Calculated properties

- HLuO2 (space group Pmn21): r2SCAN+rVV10 density 8.03 g cm⁻³, energy of cohesion 6.02 eV atom⁻¹